{"formula": "the reaction MoCl4(g) → Mo(s) + 2 Cl2(g)", "xc": "rev-vdW-DF2", "remark": "this method missed its lab check, putting depositions too far uphill", "E_elec(products) − E_elec(reactants) [eV]": 3.91, "free energy of reaction, ΔG_r, at 200 °C and a partial pressure of 1 bar for each gas [eV]": 3.43, "free energy of reaction, ΔG_r, at 300 °C and a partial pressure of 1 bar for each gas [eV]": 3.34, "free energy of reaction, ΔG_r, at 400 °C and a partial pressure of 1 bar for each gas [eV]": 3.25}
{"formula": "reaction IrH(PF3)4(g) + 9/2 H2O2(g) → Ir(s) + 4 POF3(g) + 5 H2O(g)", "xc": "RPBE//rev-vdW-DF2", "remark": "this method missed its lab check, putting depositions too far uphill", "E_elec(products) − E_elec(reactants) [eV]": -14.83, "free energy of reaction, ΔG_r, at 200 °C and a partial pressure of 1 bar for each gas [eV]": -17.07, "free energy of reaction, ΔG_r, at 300 °C and a partial pressure of 1 bar for each gas [eV]": -17.52, "free energy of reaction, ΔG_r, at 400 °C and a partial pressure of 1 bar for each gas [eV]": -17.94}
{"formula": "reaction Ir(acac)3(g) + Al(CH3CH(CH2)CH3)3(g) → IrAl(s) + 9/2 CH2CCHCCH(g) + 3/2 CO2(g) + 3 CO(g) + 15 H2(g)", "case": "acac: acetylacetonate", "xc": "optB88-vdW//rev-vdW-DF2", "remark": "this method missed its lab check, putting depositions too far uphill", "E_elec(products) − E_elec(reactants) [eV]": 26.10, "free energy of reaction, ΔG_r, at 200 °C and a partial pressure of 1 bar for each gas [eV]": 6.95, "free energy of reaction, ΔG_r, at 300 °C and a partial pressure of 1 bar for each gas [eV]": 3.75, "free energy of reaction, ΔG_r, at 400 °C and a partial pressure of 1 bar for each gas [eV]": 0.54}
{"formula": "the reaction NbH3Cp2(g) + 43/12 SiH2I2(g) → NbSi2(s) + 19/12 SiI4(g) + 10/3 CH3CCH(g) + 3 H2(g) + 5/6 HI(g)", "xc": "rev-vdW-DF2", "remark": "this method missed its lab check, putting depositions too far uphill", "E_elec(products) − E_elec(reactants) [eV]": 3.85, "free energy of reaction, ΔG_r, at 200 °C and a partial pressure of 1 bar for each gas [eV]": 0.93, "free energy of reaction, ΔG_r, at 300 °C and a partial pressure of 1 bar for each gas [eV]": 0.34, "free energy of reaction, ΔG_r, at 400 °C and a partial pressure of 1 bar for each gas [eV]": -0.24}
{"formula": "the reaction Ti(CH3CH(CH3)O)4(g) + 6 Al(CH3)2Cl(g) → Al3Ti(s) + 3 Al(CH3)Cl2(g) + 4 CH3CHCH2(g) + 4 CO(g) + 8 H2(g) + 5 CH3(g)", "xc": "optB88-vdW//rev-vdW-DF2", "remark": "this method missed its lab check, putting depositions too far uphill", "E_elec(products) − E_elec(reactants) [eV]": 23.47, "free energy of reaction, ΔG_r, at 200 °C and a partial pressure of 1 bar for each gas [eV]": 10.40, "free energy of reaction, ΔG_r, at 300 °C and a partial pressure of 1 bar for each gas [eV]": 8.18, "free energy of reaction, ΔG_r, at 400 °C and a partial pressure of 1 bar for each gas [eV]": 5.96}
{"formula": "reaction Rh(acac)(CO)2(g) + 49/4 O3(g) → Rh(s) + 7 CO2(g) + 5/4 H2(g) + 49/4 O2(g) + 9/4 H2O(g)", "case": "acac: acetylacetonate", "xc": "r2SCAN+rVV10//rev-vdW-DF2", "remark": "this method missed its lab check, putting depositions too far uphill", "E_elec(products) − E_elec(reactants) [eV]": -47.24, "free energy of reaction, ΔG_r, at 200 °C and a partial pressure of 1 bar for each gas [eV]": -53.46, "free energy of reaction, ΔG_r, at 300 °C and a partial pressure of 1 bar for each gas [eV]": -54.74, "free energy of reaction, ΔG_r, at 400 °C and a partial pressure of 1 bar for each gas [eV]": -56.00}
{"formula": "reaction TiCpCl3(g) + 4 SiH2I2(g) → TiSi2(s) + CpH(g) + 3/2 SiCl2(g) + 1/2 SiI2(g) + 7 HI(g)", "xc": "optB88-vdW//rev-vdW-DF2", "remark": "this method missed its lab check, putting depositions too far uphill", "E_elec(products) − E_elec(reactants) [eV]": 8.41, "free energy of reaction, ΔG_r, at 200 °C and a partial pressure of 1 bar for each gas [eV]": 4.91, "free energy of reaction, ΔG_r, at 300 °C and a partial pressure of 1 bar for each gas [eV]": 4.26, "free energy of reaction, ΔG_r, at 400 °C and a partial pressure of 1 bar for each gas [eV]": 3.61}
{"formula": "reaction 3 Rh(acac)(CO)2(g) + 2 Si2H6(g) → Rh3Si4(s) + 3 CH3CCH(g) + 3 CH2CO(g) + 6 CO(g) + 9/2 H2(g) + 3 H2O(g)", "case": "acac: acetylacetonate", "xc": "rev-vdW-DF2", "remark": "this method missed its lab check, putting depositions too far uphill", "E_elec(products) − E_elec(reactants) [eV]": 7.54, "free energy of reaction, ΔG_r, at 200 °C and a partial pressure of 1 bar for each gas [eV]": -3.22, "free energy of reaction, ΔG_r, at 300 °C and a partial pressure of 1 bar for each gas [eV]": -5.26, "free energy of reaction, ΔG_r, at 400 °C and a partial pressure of 1 bar for each gas [eV]": -7.29}
{"formula": "the reaction 2 Ni(tmeda)Cl2(g) + 4/3 SiH2I2(g) → Ni2Si(s) + 2 tmeda(g) + 1/3 SiCl4(g) + 4/3 I2(g) + 8/3 HCl(g)", "case": "tmeda: tetramethylethylenediamine", "xc": "rev-vdW-DF2", "remark": "this method missed its lab check, putting depositions too far uphill", "E_elec(products) − E_elec(reactants) [eV]": 0.22, "free energy of reaction, ΔG_r, at 200 °C and a partial pressure of 1 bar for each gas [eV]": -2.18, "free energy of reaction, ΔG_r, at 300 °C and a partial pressure of 1 bar for each gas [eV]": -2.62, "free energy of reaction, ΔG_r, at 400 °C and a partial pressure of 1 bar for each gas [eV]": -3.07}
{"formula": "the reaction 3 Ir(EtCp)(cod)(g) + 5/2 Si2H6(g) → Ir3Si5(s) + 3 cyclo[C(CHCH3)CHCHCHCH](g) + 3 CHCCCH(g) + 6 C2H2(g) + 18 H2(g)", "case": "cod: 1,5-cyclooctadiene", "xc": "rev-vdW-DF2", "remark": "this method missed its lab check, putting depositions too far uphill", "E_elec(products) − E_elec(reactants) [eV]": 26.16, "free energy of reaction, ΔG_r, at 200 °C and a partial pressure of 1 bar for each gas [eV]": 5.49, "free energy of reaction, ΔG_r, at 300 °C and a partial pressure of 1 bar for each gas [eV]": 1.92, "free energy of reaction, ΔG_r, at 400 °C and a partial pressure of 1 bar for each gas [eV]": -1.71}
{"formula": "reaction 16/3 RuAl(s) + [RuCl2(CO)3]2(g) → 2 Al2O3(s) + 22/3 Ru(s) + 6 C(s) + 2/3 [AlCl3]2(g)", "xc": "r2SCAN+rVV10//rev-vdW-DF2", "remark": "this method missed its lab check, putting depositions too far uphill", "E_elec(products) − E_elec(reactants) [eV]": -20.96, "free energy of reaction, ΔG_r, at 200 °C and a partial pressure of 1 bar for each gas [eV]": -19.28, "free energy of reaction, ΔG_r, at 300 °C and a partial pressure of 1 bar for each gas [eV]": -18.93, "free energy of reaction, ΔG_r, at 400 °C and a partial pressure of 1 bar for each gas [eV]": -18.57}
{"formula": "the reaction 20 NiSi2(s) + Ni(iPr-dad)2(g) → Si3N4(s) + 21 NiSi(s) + 16 SiC(s) + 16 H2(g)", "case": "iPr-dad: 1,4-diisopropyl-1,4-diazabutadiene", "xc": "optB88-vdW//rev-vdW-DF2", "remark": "this method missed its lab check, putting depositions too far uphill", "E_elec(products) − E_elec(reactants) [eV]": -16.44, "free energy of reaction, ΔG_r, at 200 °C and a partial pressure of 1 bar for each gas [eV]": -27.04, "free energy of reaction, ΔG_r, at 300 °C and a partial pressure of 1 bar for each gas [eV]": -28.51, "free energy of reaction, ΔG_r, at 400 °C and a partial pressure of 1 bar for each gas [eV]": -30.01}
{"formula": "reaction Ni(tmeda)Cl2(g) + [Al(N(CH3)2)3]2(g) → Ni(s) + 2 Al(N(CH3)2)2Cl(g) + tmeda(g) + 2 CH3NCH2(g) + H2(g)", "case": "tmeda: tetramethylethylenediamine", "xc": "optB88-vdW//rev-vdW-DF2", "remark": "this method missed its lab check, putting depositions too far uphill", "E_elec(products) − E_elec(reactants) [eV]": 3.43, "free energy of reaction, ΔG_r, at 200 °C and a partial pressure of 1 bar for each gas [eV]": -0.51, "free energy of reaction, ΔG_r, at 300 °C and a partial pressure of 1 bar for each gas [eV]": -1.22, "free energy of reaction, ΔG_r, at 400 °C and a partial pressure of 1 bar for each gas [eV]": -1.93}
{"formula": "reaction RuCp2(g) + 10 O2(g) → Ru(s) + 10 CO2(g) + 5 H2(g)", "xc": "rev-vdW-DF2", "remark": "this method missed its lab check, putting depositions too far uphill", "E_elec(products) − E_elec(reactants) [eV]": -40.64, "free energy of reaction, ΔG_r, at 200 °C and a partial pressure of 1 bar for each gas [eV]": -43.27, "free energy of reaction, ΔG_r, at 300 °C and a partial pressure of 1 bar for each gas [eV]": -43.71, "free energy of reaction, ΔG_r, at 400 °C and a partial pressure of 1 bar for each gas [eV]": -44.16}
{"formula": "reaction 8 Al(CH3CH(CH2)CH3)3(g) + TaI5(g) → Al3Ta(s) + 5 Al(CH3CH(CH2)CH3)2I(g) + 14 CH3C(CH2)CH3(g) + 7 H2(g)", "xc": "RPBE//rev-vdW-DF2", "remark": "this method missed its lab check, putting depositions too far uphill", "E_elec(products) − E_elec(reactants) [eV]": 2.86, "free energy of reaction, ΔG_r, at 200 °C and a partial pressure of 1 bar for each gas [eV]": -11.31, "free energy of reaction, ΔG_r, at 300 °C and a partial pressure of 1 bar for each gas [eV]": -13.85, "free energy of reaction, ΔG_r, at 400 °C and a partial pressure of 1 bar for each gas [eV]": -16.39}
{"formula": "reaction 3 MoBr4(g) + SiCl4(g) + 8 H2(g) → Mo3Si(s) + 12 HBr(g) + 4 HCl(g)", "xc": "RPBE//rev-vdW-DF2", "remark": "this method missed its lab check, putting depositions too far uphill", "E_elec(products) − E_elec(reactants) [eV]": 4.63, "free energy of reaction, ΔG_r, at 200 °C and a partial pressure of 1 bar for each gas [eV]": 1.91, "free energy of reaction, ΔG_r, at 300 °C and a partial pressure of 1 bar for each gas [eV]": 1.37, "free energy of reaction, ΔG_r, at 400 °C and a partial pressure of 1 bar for each gas [eV]": 0.85}
{"formula": "reaction 3 NbSi2(s) + NbH3Cp2(g) → 4 NbC(s) + 6 SiC(s) + 13/2 H2(g)", "xc": "RPBE//rev-vdW-DF2", "remark": "this method missed its lab check, putting depositions too far uphill", "E_elec(products) − E_elec(reactants) [eV]": -0.96, "free energy of reaction, ΔG_r, at 200 °C and a partial pressure of 1 bar for each gas [eV]": -4.95, "free energy of reaction, ΔG_r, at 300 °C and a partial pressure of 1 bar for each gas [eV]": -5.52, "free energy of reaction, ΔG_r, at 400 °C and a partial pressure of 1 bar for each gas [eV]": -6.11}
{"formula": "reaction 19/12 TiSi2(s) + TiCpCl3(g) → 19/6 SiC(s) + 11/6 TiC(s) + 3/4 TiCl4(g) + 5/2 H2(g)", "xc": "r2SCAN+rVV10//rev-vdW-DF2", "remark": "this method missed its lab check, putting depositions too far uphill", "E_elec(products) − E_elec(reactants) [eV]": -2.66, "free energy of reaction, ΔG_r, at 200 °C and a partial pressure of 1 bar for each gas [eV]": -4.21, "free energy of reaction, ΔG_r, at 300 °C and a partial pressure of 1 bar for each gas [eV]": -4.41, "free energy of reaction, ΔG_r, at 400 °C and a partial pressure of 1 bar for each gas [eV]": -4.60}
{"formula": "reaction Ru(dmbd)(CO)3(g) + 2 [Al(CH3)2Cl]2(g) → RuAl2(s) + 2 Al(CH3)Cl2(g) + dmbd(g) + 3 CO(g) + 6 CH3(g)", "case": "dmbd: 2,3-dimethylbutadiene", "xc": "r2SCAN+rVV10//rev-vdW-DF2", "remark": "this method missed its lab check, putting depositions too far uphill", "E_elec(products) − E_elec(reactants) [eV]": 13.76, "free energy of reaction, ΔG_r, at 200 °C and a partial pressure of 1 bar for each gas [eV]": 6.63, "free energy of reaction, ΔG_r, at 300 °C and a partial pressure of 1 bar for each gas [eV]": 5.33, "free energy of reaction, ΔG_r, at 400 °C and a partial pressure of 1 bar for each gas [eV]": 4.04}
{"formula": "the reaction 8/3 IrAl(s) + Ir(acac)(CO)2(g) → 4/3 Al2O3(s) + 11/3 Ir(s) + 21/4 C(s) + 7/4 CH4(g)", "case": "acac: acetylacetonate", "xc": "RPBE//rev-vdW-DF2", "remark": "this method missed its lab check, putting depositions too far uphill", "E_elec(products) − E_elec(reactants) [eV]": -7.73, "free energy of reaction, ΔG_r, at 200 °C and a partial pressure of 1 bar for each gas [eV]": -7.38, "free energy of reaction, ΔG_r, at 300 °C and a partial pressure of 1 bar for each gas [eV]": -7.28, "free energy of reaction, ΔG_r, at 400 °C and a partial pressure of 1 bar for each gas [eV]": -7.18}
{"formula": "the reaction 12 Al3Ti(s) + [Al(N(CH3)2)3]2(g) → 6 AlN(s) + 12 TiC(s) + 32 Al(s) + 18 H2(g)", "xc": "r2SCAN+rVV10//rev-vdW-DF2", "remark": "this method missed its lab check, putting depositions too far uphill", "E_elec(products) − E_elec(reactants) [eV]": -12.94, "free energy of reaction, ΔG_r, at 200 °C and a partial pressure of 1 bar for each gas [eV]": -26.78, "free energy of reaction, ΔG_r, at 300 °C and a partial pressure of 1 bar for each gas [eV]": -28.79, "free energy of reaction, ΔG_r, at 400 °C and a partial pressure of 1 bar for each gas [eV]": -30.83}
{"formula": "reaction Co(iPr-amd)2(g) + AlH3(N(CH3)3)(g) → CoAl(s) + 2 CH3CN(g) + 6 C2H4(g) + 3 HCN(g) + 13/2 H2(g)", "case": "iPr-amd: N,N'-diisopropylacetamidinate", "xc": "optB88-vdW//rev-vdW-DF2", "remark": "this method missed its lab check, putting depositions too far uphill", "E_elec(products) − E_elec(reactants) [eV]": 11.28, "free energy of reaction, ΔG_r, at 200 °C and a partial pressure of 1 bar for each gas [eV]": -1.75, "free energy of reaction, ΔG_r, at 300 °C and a partial pressure of 1 bar for each gas [eV]": -4.05, "free energy of reaction, ΔG_r, at 400 °C and a partial pressure of 1 bar for each gas [eV]": -6.35}
{"formula": "overall reaction MoCl5(g) + (13/4) SiH3CH3(g) = MoSi2(s) + (5/4) SiCl4(g) + (13/4) H2(g) + (13/4) CH4(g)", "xc": "rev-vdW-DF2", "remark": "this method missed its lab check, putting depositions too far uphill", "E_elec(products) − E_elec(reactants) [eV]": -5.88, "free energy of reaction, ΔG_r, at 200 °C and a partial pressure of 1 bar for each gas [eV]": -7.23, "free energy of reaction, ΔG_r, at 300 °C and a partial pressure of 1 bar for each gas [eV]": -7.51, "free energy of reaction, ΔG_r, at 400 °C and a partial pressure of 1 bar for each gas [eV]": -7.80}
{"formula": "the reaction 2 Ru(acac)2(CO)2(g) + 9 SiH2Cl2(g) → Ru2Si3(s) + 6 SiCl2(g) + 6 C2H2(g) + 12 CO(g) + 14 H2(g) + 6 HCl(g)", "case": "acac: acetylacetonate", "xc": "RPBE//rev-vdW-DF2", "remark": "this method missed its lab check, putting depositions too far uphill", "E_elec(products) − E_elec(reactants) [eV]": 36.25, "free energy of reaction, ΔG_r, at 200 °C and a partial pressure of 1 bar for each gas [eV]": 10.06, "free energy of reaction, ΔG_r, at 300 °C and a partial pressure of 1 bar for each gas [eV]": 5.38, "free energy of reaction, ΔG_r, at 400 °C and a partial pressure of 1 bar for each gas [eV]": 0.68}
{"formula": "reaction 2 Ni(acac)2(g) + 8 Al(CH3)2Cl(g) → Ni2Al3(s) + 4 Al(acac)Cl2(g) + Al(CH3)3(g) + 13 CH3(g)", "case": "acac: acetylacetonate", "xc": "optB88-vdW//rev-vdW-DF2", "remark": "this method missed its lab check, putting depositions too far uphill", "E_elec(products) − E_elec(reactants) [eV]": 11.64, "free energy of reaction, ΔG_r, at 200 °C and a partial pressure of 1 bar for each gas [eV]": 6.09, "free energy of reaction, ΔG_r, at 300 °C and a partial pressure of 1 bar for each gas [eV]": 5.16, "free energy of reaction, ΔG_r, at 400 °C and a partial pressure of 1 bar for each gas [eV]": 4.23}
{"formula": "reaction 1/2 RuSi(s) + SiH3N(CH3)2(g) → 1/4 Ru2Si3(s) + 1/4 Si3N4(s) + 1/2 H2(g) + 2 CH4(g)", "xc": "r2SCAN+rVV10//rev-vdW-DF2", "remark": "not checked against measurements", "E_elec(products) − E_elec(reactants) [eV]": -3.50, "free energy of reaction, ΔG_r, at 200 °C and a partial pressure of 1 bar for each gas [eV]": -4.17, "free energy of reaction, ΔG_r, at 300 °C and a partial pressure of 1 bar for each gas [eV]": -4.30, "free energy of reaction, ΔG_r, at 400 °C and a partial pressure of 1 bar for each gas [eV]": -4.44}
{"formula": "the reaction 3/2 Rh(s) + O3(g) → 3/2 RhO2(s)", "xc": "optB88-vdW//rev-vdW-DF2", "remark": "not checked against measurements", "E_elec(products) − E_elec(reactants) [eV]": -5.94, "free energy of reaction, ΔG_r, at 200 °C and a partial pressure of 1 bar for each gas [eV]": -4.82, "free energy of reaction, ΔG_r, at 300 °C and a partial pressure of 1 bar for each gas [eV]": -4.60, "free energy of reaction, ΔG_r, at 400 °C and a partial pressure of 1 bar for each gas [eV]": -4.38}
{"formula": "reaction 2 Al(CH3)3(g) + 1/2 [CoCl2]2(g) + H2(g) → Co(s) + 2 Al(CH3)2Cl(g) + 2 CH4(g)", "xc": "optB88-vdW//rev-vdW-DF2", "remark": "this method missed its lab check, putting depositions too far uphill", "E_elec(products) − E_elec(reactants) [eV]": -4.33, "free energy of reaction, ΔG_r, at 200 °C and a partial pressure of 1 bar for each gas [eV]": -4.20, "free energy of reaction, ΔG_r, at 300 °C and a partial pressure of 1 bar for each gas [eV]": -4.22, "free energy of reaction, ΔG_r, at 400 °C and a partial pressure of 1 bar for each gas [eV]": -4.22}
{"formula": "reaction 57/4 Mo3Si(s) + MoH2Cp2(g) → 19/4 Mo5Si3(s) + 10 Mo2C(s) + 6 H2(g)", "xc": "r2SCAN+rVV10//rev-vdW-DF2", "remark": "this method missed its lab check, putting depositions too far uphill", "E_elec(products) − E_elec(reactants) [eV]": -2.19, "free energy of reaction, ΔG_r, at 200 °C and a partial pressure of 1 bar for each gas [eV]": -6.44, "free energy of reaction, ΔG_r, at 300 °C and a partial pressure of 1 bar for each gas [eV]": -7.05, "free energy of reaction, ΔG_r, at 400 °C and a partial pressure of 1 bar for each gas [eV]": -7.68}
{"formula": "reaction 2 Co(Me-amd)2(g) + SiH2Cl2(g) → Co2Si(s) + 2 HMe-amd(g) + 2 CH3NCNCH3(g) + C2H4(g) + 2 HCl(g)", "case": "HMe-amd: N,N'-dimethylacetamidine, Me-amd: N,N'-dimethylacetamidinate", "xc": "r2SCAN+rVV10//rev-vdW-DF2", "remark": "this method missed its lab check, putting depositions too far uphill", "E_elec(products) − E_elec(reactants) [eV]": 1.65, "free energy of reaction, ΔG_r, at 200 °C and a partial pressure of 1 bar for each gas [eV]": -1.13, "free energy of reaction, ΔG_r, at 300 °C and a partial pressure of 1 bar for each gas [eV]": -1.67, "free energy of reaction, ΔG_r, at 400 °C and a partial pressure of 1 bar for each gas [eV]": -2.21}
{"formula": "reaction Ni(CH2CHCH2)2(g) + Si2H6(g) → NiSi2(s) + CH3CHCH2(g) + CH2CCH2(g) + 3 H2(g)", "xc": "r2SCAN+rVV10//rev-vdW-DF2", "remark": "this method missed its lab check, putting depositions too far uphill", "E_elec(products) − E_elec(reactants) [eV]": -1.26, "free energy of reaction, ΔG_r, at 200 °C and a partial pressure of 1 bar for each gas [eV]": -3.16, "free energy of reaction, ΔG_r, at 300 °C and a partial pressure of 1 bar for each gas [eV]": -3.52, "free energy of reaction, ΔG_r, at 400 °C and a partial pressure of 1 bar for each gas [eV]": -3.89}
{"formula": "reaction 6 TiAl(s) + Ti(CH3)Cl3(g) → 3 TiAl2(s) + 3/2 TiCl2(s) + 3/2 TiH2(s) + TiC(s)", "xc": "rev-vdW-DF2", "remark": "this method missed its lab check, putting depositions too far uphill", "E_elec(products) − E_elec(reactants) [eV]": -4.49, "free energy of reaction, ΔG_r, at 200 °C and a partial pressure of 1 bar for each gas [eV]": -3.13, "free energy of reaction, ΔG_r, at 300 °C and a partial pressure of 1 bar for each gas [eV]": -2.83, "free energy of reaction, ΔG_r, at 400 °C and a partial pressure of 1 bar for each gas [eV]": -2.53}